monoclinic CuCeBr₆ [C2/m, monoclinic] / r²SCAN+rVV10 / electron mass (along b) 5.2 m_e / electron mass (at 21° from [101]) 5.9 m_e / electron mass (at 20° from [10−1]) 44 m_e
monoclinic CrInScCl₆ [C2, monoclinic] / r²SCAN+U+rVV10 / electron mass (at 5° from [101]) 3.2 m_e / electron mass (at 6° from [10−1]) 13 m_e / electron mass (along b) 14 m_e
Rb3Sm2YTe6 [C2/m] / r²SCAN+rVV10 / electron mass (along a) 0.43 m_e / electron mass (along b) 0.43 m_e / electron mass (normal to the ab plane) 0.72 m_e
Na3PaPu3Te8 [R-3m] / r²SCAN+rVV10 / electron mass (in the ab plane) 21 m_e
monoclinic RbPdS₂O₈ [C2/m, monoclinic] / r2SCAN / electron mass (along b) 0.82 m_e / electron mass (along a) 5.8 m_e
trigonal MoNaKBr₆ [P3̄1c, trigonal] / r²SCAN+U+rVV10 / electron mass (in the ab plane) 1.8 m_e / electron mass (along c) 1.6 m_e
rhombohedral PtZnBa₃O₆ [R3̄c, rhombohedral] / r2SCAN / electron mass (in the ab plane) 7.5 m_e / electron mass (along c) 6.9 m_e
Sr2FeO3Br [P4/nmm] / r²SCAN+U+rVV10 / electron mass (in the ab plane) 20 m_e
Tl2GeAs2S6 [P-3] / r²SCAN+rVV10 / electron mass (in the ab plane) 0.39 m_e / electron mass (along c) 0.35 m_e
monoclinic InIBr [C2, monoclinic] / r²SCAN+rVV10 / electron mass (at 21° from the normal to the ab plane) 2.5 m_e / electron mass (along b) 2.6 m_e / electron mass (along [10−1]) 3.8 m_e
monoclinic C₁₄H₉ClN₂O₂ [P2₁, monoclinic] / r²SCAN+rVV10 / electron mass (along b) 7.9 m_e / electron mass (at 11° from c) 13 m_e
monoclinic La₂Ti₂O₇ (lanthanum dititanate) [P2₁, monoclinic] / r2SCAN / electron mass (along a) 0.99 m_e / electron mass (along b) 3.0 m_e / electron mass (normal to the ab plane) 12 m_e
monoclinic WAc₂N₄ [C2/m, monoclinic] / r2SCAN / electron mass (at 10° from a) 0.32 m_e / electron mass (along b) 0.44 m_e / electron mass (at 10° from the normal to the ab plane) 1.0 m_e
trigonal Pb₂SrCs₃F₉ [P3̄m1, trigonal] / r2SCAN / electron mass (in the ab plane) 2.0 m_e / electron mass (along c) 1.6 m_e
SrCa5O6 [C2/m] / r2SCAN / electron mass (at 35° from the normal to the bc plane) 0.55 m_e / electron mass (along b) 0.55 m_e / electron mass (at 35° from c) 0.61 m_e
monoclinic CoBiCaO₅ [P2₁/c, monoclinic] / r²SCAN+U / electron mass (at 6° from [101]) 1.1 m_e / electron mass (along b) 1.5 m_e / electron mass (at 15° from [10−1]) 1.7 m_e
orthorhombic RhRb₂S₂ [Immm, orthorhombic] / r²SCAN+rVV10 / electron mass (along a) 0.68 m_e / electron mass (along b) 3.7 m_e / electron mass (along c) 7.0 m_e
orthorhombic SnBa₃O₄ [Pmn2₁, orthorhombic] / r2SCAN / electron mass (along a) 0.98 m_e / electron mass (along c) 1.2 m_e / electron mass (along b) 1.4 m_e
trigonal MoLi₃Cl₆ [P3̄1c, trigonal] / r²SCAN+U / electron mass (in the ab plane) 9.4 m_e / electron mass (along c) 3.2 m_e
CuNi2(PO4)2 [P21/c] / r²SCAN+U / electron mass (at 12° from the normal to the bc plane) 3.7 m_e / electron mass (along b) 6.5 m_e / electron mass (at 12° from c) 30 m_e
monoclinic ThBaTl₂Se₄ [P2/m, monoclinic] / r²SCAN+rVV10 / electron mass (along b) 0.64 m_e / electron mass (at 4° from [101]) 0.72 m_e / electron mass (at 4° from [10−1]) 6.6 m_e
TiSnO3 [I4/m] / r²SCAN+rVV10 / electron mass (in the ab plane) 2.3 m_e / electron mass (along c) 0.60 m_e
triclinic C₁₈H₁₆N₂O [P1̄, triclinic] / r²SCAN+rVV10 / electron mass (at 11° from the normal to the ac plane) 1.6 m_e / electron mass (at 10° from a) 2.6 m_e / electron mass (at 8° from the normal to the ab plane) 26 m_e
rhombohedral InK₂RbCl₆ [R3, rhombohedral] / r²SCAN+rVV10 / electron mass (in the ab plane) 0.86 m_e / electron mass (along c) 0.77 m_e